DFT results

PBE gives Ti2ZrPb3O9 (Cmm2, No. 35) a cell length a of 5.574 Å, a b-axis lattice constant of 16.72 Å, a lattice parameter c of 4.594 Å, a theoretical density of 7.388 g/cm3, a mean nearest-neighbor separation of 2.018 Å and a shortest O nearest-neighbour distance of 1.743 Å. PBEsol gives BiPb2 (P6_3/mmc, No. 194) a theoretical density of 11.33 g/cm3, a mean nearest-neighbor separation of 3.277 Å, a cell length a of 5.621 Å, a lattice parameter c of 6.678 Å and an average distance from the Pb site to its first coordination shell of 3.552 Å. PET-OMat-S (machine-learned potential) predicts that HfPbCa2O6 (I4/m, No. 87) has a lowest optical-branch frequency at the BZ center (negative for an imaginary mode) of -180.3 1/cm. PBE gives Ga3In2PSb4 (R3m, No. 160) ((10-10) biaxial strain, ε∥ = -3%, ε⊥ = 0) a ΔE vs. the undeformed cell of 20.18 meV/atom and an average in-plane stress (tensile positive) of -3.690 GPa. PBE0 gives W2S3Se (Cm, No. 8) ((100) plane strained biaxially by -2%) a calculated bandgap of 2.1 eV. PBEsol predicts that SnSiGe2 (Cm, No. 8) ((100) plane strained biaxially by -1%) has a maximum distance from Sn to its first-shell neighbors of 2.653 Å and a strain perpendicular to the (100) plane of 0.546 %. r2SCAN predicts that K3NaTe2O8 (P-3m1) has an incompressibility of 31 GPa. PET-OMat-S (machine-learned potential) gives Ti3HfO8 (Immm, No. 71) ((001) plane strained biaxially by +0.75%) a cell volume per atom of 11 Å³/atom.